First-principles data

crystal; space group; case; method; result
Zr2Ti2MoC4; Cm; -4.5% biaxial strain in the (001) plane, other dimensions held; PET-MAD-S 1.6 (machine-learned potential); "strain energy per atom 87.88 meV per atom; average in-plane stress (tensile positive) -28.20 GPa"
Ni6SiGe; R-3m; +1.5% uniaxial strain along [0001], other dimensions held; MACE-MPA-0 (machine-learned potential); "strain energy per atom 2.581 meV per atom; uniaxial stress σ (positive in tension) 4.859 GPa"